Simulation summary

A (001) surface slab of Co2Ni (parent-cubic {100} orientation, with a thickness of about 10 Å) was studied in GGA-PBEsol (remark: doubtful), where its spin polarisation near the Fermi level equals -80.33 %. Within AM05, MgCd4S3Te2 (space group I-4m2) (remark: doubtful: it includes the strain energy of another functional's geometry) is found to have a formation energy of -0.56 eV/atom. A 2D form of Zr2Sn2S7Se (space group Pm) (1-layer slab) was studied in HSE12, where its ionization potential equals 7.36 eV. The (010) surface of SnSi3CGe3 (space group Amm2) (film thickness 8.2 Å) was studied in r²SCAN (remark: doubtful: it includes the strain energy of another functional's geometry), where its surface energy equals 0.41 J/m2. Within GGA-PBEsol, Ir4Rh4Zn4Al3In (space group P-42m) (remark: doubtful) is found to have a density of states within about 0.4 eV of the Fermi level of 0.329 states/eV per atom. Within HSE, zinc-blende beryllium polonide is found to have a theoretical band gap of 2.19 eV. Within SOGGA11, the Pb_{Sn} defect in Ti2ZnSn (space group P4/mmm) (1 out of 8) is found to have a density of states within about 0.4 eV of the Fermi level of 0.875 states/eV per atom. The In_{Ag}^× defect in SrAg4In8 (space group C2/m) (relative to the pure elements, supercell of 26 atoms) was studied in GGA-PBEsol, where its formation energy equals 0.58 eV. The v_{Hf}^× defect (site 1 of 2) in Hf4VC5 (space group R-3m) (30-atom supercell) was studied in HSE, where its density of states within about 0.4 eV of the Fermi level equals 0.307 states/eV per atom. Within r²SCAN, the (110) surface of HfZrAg2 (space group P4mm) (7.3 Å film) is found to have a density of states within about 0.2 eV of the Fermi level of 0.836 states/eV per atom. The (110) surface of MgSc3Ru2 (space group P4/mmm) (film thickness 9.1 Å) was studied in HISS, where its work function equals 3.83 eV. Se substituting for P (next to 4 In) in In2AlN2P (space group Pm) (1 in 4) was studied in PET-OMAD-S (machine-learned potential), where its substitution energy equals -0.36 eV. The Hf_{Nb} defect (site 2 of 4) in Nb4MoCN4 (space group P3m1) (1 out of 16) was studied in GGA-PBEsol, where its density of states within about 0.4 eV of the Fermi level equals 0.230 states/eV per atom. Within HSE, the (001) surface of NbGe (space group P213) (film thickness 15.3 Å) is found to have a density of states within about 0.2 eV of the Fermi level of 0.337 states/eV per atom. LaCuAl3 (space group Fmm2) was studied in r²SCAN, where its bulk modulus equals 86 GPa. The Mg_{Zn} defect in CaZnAl (space group C2/m) (1 out of 12) was studied in r²SCAN, where its lattice constant a equals 9.656 Å, its lattice constant b equals 5.598 Å, its lattice constant c equals 5.598 Å, its mean distance from the doped site to its 6 nearest neighbours equals 2.856 Å and its change in volume per atom equals 1.510 %. The Se_{Zn} defect (site 3 of 3) in alpha-zinc phosphide (1 out of 24) was studied in MVS, where its theoretical widest gap near the Fermi level equals 1.090 eV and its theoretical gap between filled and empty levels equals 1.090 eV. Experimentally, undoped Zn3P2 (P42/nmc) has a band gap of 1.5 eV (300 K, direct). Within r²SCAN, the Fe_{Si} defect in gamma-pentaniobium trisilicide (1 out of 12) is found to have a lattice constant a of 7.536 Å, a lattice constant c of 5.244 Å, a mean distance from the doped site to its 11 nearest neighbours of 2.727 Å and a change in volume per atom of -0.312 %. Within HSE, the N_{Al}^× defect (next to 4 P) in Ga2Al2NP3 (space group P3m1) (32-atom supercell) is found to have a theoretical gap between filled and empty levels of 0.000 eV. A neutral vanadium antisite on the Ti site (6-fold site) in Ti3VC2 (space group P63/mmc) (relative to the pure elements, supercell of 48 atoms) was studied in r2SCAN+rVV10 (remark: doubtful: the cells may differ in a second way, such as a distortion that only some of them made, so their differences needn't come from the stated change), where its formation energy equals 0.28 eV. The Ir_{Pd} defect in Pd2In3 (space group P-3m1) (1 out of 12) was studied in r²SCAN, where its lattice constant a equals 4.546 Å, its lattice constant c equals 5.563 Å, its mean distance from the doped site to its 11 nearest neighbours equals 2.878 Å and its change in volume per atom equals -0.195 %. Within SCAN+rVV10, the (100) surface of CrAsTe (space group Pca21) (film thickness 12.6 Å) is found to have a magnetic moment of 1.00 μB/atom. The (311) surface of MoCr (space group Fd-3m) (film thickness 3.6 Å) was studied in HSE (remark: doubtful), where its theoretical band gap equals 0.00 eV. Within r²SCAN, Co2B (space group I4/mmm) is found to have a density of 7.631 g/cm³, a mean distance to the nearest neighbour of 2.087 Å and a mean distance from B to its 6 nearest neighbours of 2.087 Å. In the lab, Co2B (I4/mcm) shows a density of 8.048 g/cm³ (X-ray). Within optPBE-vdW, the (001) surface of BaAsF (space group Cmcm) (film thickness 6.5 Å) is found to have an electron affinity of 3.29 eV. Within r2SCAN+SOC, the V_{Ta}^× defect (next to 6 Ru and 8 Ta) in Ta2Ru (space group Cmcm) (36-atom supercell) is found to have a density of states within about 0.4 eV of the Fermi level of 0.584 states/eV per atom. Within PET-OMat-S (machine-learned potential), Nb4Co3 (space group P6/mmm) is found to have a bulk modulus of 187 GPa. Cd substituting for Ga in a sheet of HgGaTeI (1 in 9) was studied in r²SCAN (remark: doubtful), where its ionization potential equals 5.47 eV. The Cu_{i}^× defect in LaHCl2 (space group R3m) (28-atom supercell) was studied in r2SCAN+D3(BJ), where its net spin moment of the cell equals 1 μB and its largest spin moment on one atom equals 0.117 μB. Within GGA-PBEsol, SnSi2Ge3 (space group P21) is found to have a density of states within about 0.4 eV of the Fermi level of 0.117 states/eV per atom. Within GGA-PBEsol, the (010) surface of KNaTl2O2 (space group Cm) (film thickness 7.1 Å) is found to have an ionization potential of 3.81 eV. Within HSE, AgCdGaTe3 (space group Cc) is found to have a theoretical band gap of 0.83 eV.